Computed values

| Formula | System | Theory | Remark | Result |
|---|---|---|---|---|
| adsorbed CF4 on a dried amorphous SiO2 surface having strained, exposed Si atoms and 1.4 free OH groups per nm² | coverage 0.69 per nm², intact | r²SCAN+rVV10 | this method missed its lab check; one small patch, and a learned potential made the glass; the surface is metastable, as it has a lower form | adsorption energy (negative if bound) -0.34 eV |
| SiHBr3 adsorbed on the W (110) facet | - | optB88-vdW//rev-vdW-DF2 | the same calculation in rev-vdW-DF2 missed its lab check; some starts fell apart, so it may be short-lived | adsorption energy (negative if bound) -0.93 eV; formation energy (against HBr(g), SiH4(g) and H2(g)) -3.29 eV |
| MoO2Cl2 on H-precovered Mo(321) (10.8 H/nm²) | 1.11 nm² cell | optB88-vdW//rev-vdW-DF2 | the same calculation in rev-vdW-DF2 missed its lab check on clean surfaces; a pose with a barely broken bond is lower; an adsorbed state may be short-lived; it may split as it lands | adsorption energy (negative if bound) -4.28 eV; change in adsorption energy from the clean surface (positive if weaker) 1.82 eV |
| InMe3 adsorbed on Si(100)-(2×1), with one F on each dimer atom | coverage 0.85 per nm², intact | rev-vdW-DF2//r²SCAN+rVV10 | not checked against measurements; at best metastable, as a reacted form is lower in r2SCAN+rVV10 | adsorption energy (negative if bound) -0.35 eV |
| CH3C(CH2)NH2 bound to the (001) face of β-Mo2N terminated by both molybdenum and nitrogen | - | RPBE//rev-vdW-DF2 | the same calculation in rev-vdW-DF2 missed its lab check | adsorption energy (negative if bound) -0.74 eV; formation energy (against CH4(g), NH3(g) and H2(g)) 2.90 eV |
| MoF6 on the bare Cu2O(111) surface | coverage 0.81 per nm², intact | r²SCAN+rVV10 | not checked against measurements; partly dissociated, with a bond stretched by over 18%; the gap nearly closes, so it's sensitive to the cell and method; distant slab atoms move, so it may depend on the cell's size; the surface is metastable, as it has a lower form | adsorption energy (negative if bound) -2.28 eV |
| Ir(hfac)(CO)2 adsorbed on Ir(111) | hfac: hexafluoroacetylacetonate | RPBE//rev-vdW-DF2 | the same calculation in rev-vdW-DF2 missed its lab check | adsorption energy (negative if bound) -0.07 eV; formation energy (against Ir(s), CH4(g), H2O(g), HF(g) and H2(g)) 15.51 eV |
| W(NtBu)2(NMe2)2 adsorbed on bare monoclinic HfO2(-111) | coverage 0.57 per nm², intact | ωB97M-V//r²SCAN+rVV10 | not checked against measurements | adsorption energy (negative if bound) -3.26 eV |
| GaMe3 adsorbed on TiN(111), with a full layer of NH in the places of the next N | coverage 1.08 per nm², intact | rev-vdW-DF2 | not checked against measurements; an idealized termination | adsorption energy (negative if bound) -0.50 eV |
| H2O adsorbed on hydroxylated wurtzite ZnO(10-10), with 3.0 terminal OH, 3.0 bridging OH and 3.0 H2O per nm² | coverage 0.75 per nm², intact | rev-vdW-DF2//r²SCAN+rVV10 | not checked against measurements | adsorption energy (negative if bound) -0.58 eV |
| F atom adsorbed on H-terminated Co(0001) (one H per fcc hollow) | coverage 1.19 per nm² | r²SCAN+rVV10 | not checked against measurements; at best metastable, as a reacted form is lower in r2SCAN+rVV10 | adsorption energy (negative if bound) -3.33 eV; adsorption energy (against half a free F2 molecule) -2.46 eV |
| TiBr4 adsorbate on Al-terminated γ-TiAl (110) | - | rev-vdW-DF2 | this method missed its lab check | adsorption energy (negative if bound) -2.39 eV; formation energy (against Ti(s), HBr(g) and H2(g)) -7.28 eV |
| SiF2 adsorbed on the Ru(0001)(2×2)-O surface with O in hcp hollows at 1/4 ML | coverage 0.99 per nm², intact | r²SCAN+rVV10 | not checked against measurements; a bond of the surface opens | adsorption energy (negative if bound) -3.30 eV |
| NEt3 adsorbed on bare Cu(111) | coverage 1.14 per nm², intact | vdW-DF2 | the same calculation in r2SCAN+rVV10 missed its lab check | adsorption energy (negative if bound) -0.57 eV |
| SiH2 adsorbed on amorphous Al2O3 with 7.2 OH per nm² | coverage 0.90 per nm², intact | r²SCAN+rVV10 | not checked against measurements; one small patch, and a learned potential made the glass; the surface is metastable, as it has a lower form; at best metastable, as a reacted form is lower in r2SCAN+rVV10; a bond of the surface opens | adsorption energy (negative if bound) -2.18 eV |
| acetic acid adsorbed on amorphous InGaZnO4 with 6.9 OH per nm² | coverage 0.86 per nm², intact | rev-vdW-DF2//r²SCAN+rVV10 | not checked against measurements; one small patch, and a learned potential made the glass; the surface is metastable, as it has a lower form | adsorption energy (negative if bound) -1.14 eV |
| HF on clean NiSi(010) (Pnma setting, b the shortest axis) | coverage 0.89 per nm², intact | vdW-DF2 | not checked against measurements; the thin slab distorts; the surface is metastable, as it has a lower form; at best metastable, as a reacted form is lower in r2SCAN+rVV10 | adsorption energy (negative if bound) -0.18 eV |
| Co(CH2CHCH2)(CO)3 adsorbed on Co/Si-terminated CoSi(100) precovered with 14.1 Si per nm² | 1.56 nm² cell | RPBE//rev-vdW-DF2 | the same calculation in rev-vdW-DF2 missed its lab check on clean surfaces | adsorption energy (negative if bound) 0.29 eV |
| WCl5 adsorbed on bare Rh(111) | coverage 1.01 per nm², intact | r²SCAN+rVV10 | this method missed its lab check; the clean slab may have lower forms; at best metastable, as a reacted form is lower in r2SCAN+rVV10 | adsorption energy (negative if bound) -4.59 eV |
| HF on Ge(100)-(2×1) where every dimer carries one SH on one atom and one H on the other, the SH always on the same side of the row | coverage 0.78 per nm², intact | r²SCAN+rVV10 | not checked against measurements | adsorption energy (negative if bound) -0.55 eV |
| iPrOH adsorbed on a free monolayer of MoS2, with one top S in 16 missing | coverage 0.72 per nm², intact | r²SCAN+rVV10 | not checked against measurements | adsorption energy (negative if bound) -0.42 eV |
| Al(CH3CH(CH2)CH3)2(CH3O) adsorbed on Al-terminated Al3Ta(110) | - | r²SCAN+rVV10//rev-vdW-DF2 | the same calculation in rev-vdW-DF2 missed its lab check; a bond is so stretched that an adsorbate may be little more than its pieces; some starts fell apart, so it may be short-lived | adsorption energy (negative if bound) -2.55 eV; formation energy (against Al(s), CH4(g), H2O(g) and H2(g)) 3.75 eV |
| ZnEt2 adsorbed on diamond(100)-(2×1), with one H on each dimer atom | coverage 0.99 per nm², intact | ωB97M-V//r²SCAN+rVV10 | not checked against measurements | adsorption energy (negative if bound) -0.60 eV |
| SiMe3Cl adsorbed on hydroxylated monoclinic ZrO2(-111), with 4.5 bridging OH per nm² | coverage 0.75 per nm², intact | HSE06-D3//r²SCAN+rVV10 | not checked against measurements; at best metastable, as a reacted form is lower in r2SCAN+rVV10 | adsorption energy (negative if bound) -0.83 eV |
| Al(dmap)I2 adsorbed on Al/Ni-terminated NiAl(110) | dmap: 1-dimethylamino-2-propoxide | RPBE//rev-vdW-DF2 | the same calculation in rev-vdW-DF2 missed its lab check; a bond is so stretched that an adsorbate may be little more than its pieces; some starts fell apart, so it may be short-lived | adsorption energy (negative if bound) 0.24 eV; formation energy (against Al(s), CH4(g), H2O(g), NH3(g), HI(g) and H2(g)) 2.61 eV |
| SiCl2 adsorbed on Si-terminated tetragonal WSi2(112) | - | rev-vdW-DF2 | this method missed its lab check | adsorption energy (negative if bound) -2.21 eV; formation energy (against HCl(g), SiH4(g) and H2(g)) -2.41 eV |
| N2* on Al-terminated RuAl(100) | - | optB88-vdW//rev-vdW-DF2 | the same calculation in rev-vdW-DF2 missed its lab check | adsorption energy (negative if bound) -0.72 eV; formation energy (against NH3(g) and H2(g)) 0.83 eV |
| (CH3)3CNH2* on Si-terminated Mo3Si(110) | - | RPBE//rev-vdW-DF2 | the same calculation in rev-vdW-DF2 missed its lab check | adsorption energy (negative if bound) -0.30 eV; formation energy (against CH4(g), NH3(g) and H2(g)) 3.03 eV |
| CH3Cl on the Si-terminated C49-TiSi2(021) surface (a < c < b) | - | r²SCAN+rVV10//rev-vdW-DF2 | the same calculation in rev-vdW-DF2 missed its lab check | adsorption energy (negative if bound) -0.29 eV; formation energy (against CH4(g), HCl(g) and H2(g)) 0.66 eV |
| MoO2Cl2 adsorbate on a fluorinated anatase TiO2(101) slab with 5.2 nm⁻² terminal F and 5.2 nm⁻² bridging F | coverage 0.86 per nm², intact | RPBE-D3//r²SCAN+rVV10 | not checked against measurements; at best metastable, as a reacted form is lower in r2SCAN+rVV10 | adsorption energy (negative if bound) -0.43 eV |
| Zr(NMe2)4 adsorbed on bare InP(110) | coverage 0.68 per nm², intact | rev-vdW-DF2//r²SCAN+rVV10 | the same calculation in r2SCAN+rVV10 missed its lab check | adsorption energy (negative if bound) -1.77 eV |
| pyridine adsorbed on β-Si3N4(0001) with 6.0 F and 6.0 NH per nm² | coverage 0.67 per nm², intact | r²SCAN+rVV10 | not checked against measurements | adsorption energy (negative if bound) -0.50 eV |